Computed values

We ran HSE06 hybrid DFT on the (10-10) β-AlCaF6Na surface (terminated by F over F, F and Ca, from the bulk band edges) and found that its E_vac − E_VBM is 11.01 eV. When the (110) MgN2O6 surface [Pa-3] (terminated by a half layer of O over a half layer of O and NO) is calculated with r2SCAN meta-GGA, the outward shift δz of outer O atoms with respect to mid-slab is -0.17 Å.